First-principles data

HSE06 run on α-Al₂O₃ (R3̄c), La_Al–Mg_Al center, charge 0, spin 1/2, about C1 symmetry finished: spin population summed over all Al atoms = -0.01 electrons, spin population summed over all La atoms = 0.03 electrons, spin population summed over all Mg atoms = 0.00 electrons, spin population summed over all O atoms = 0.98 electrons
DD-PBE0 on HSE06 geometries run on wurtzite AlN (P6₃mc), B_Al–Mg_Al center, charge +1, spin 1, about Cs symmetry finished: spin population summed over all Al atoms = 0.01 electrons, spin population summed over all B atoms = 0.00 electrons, spin population summed over all Mg atoms = 0.02 electrons, spin population summed over all N atoms = 1.97 electrons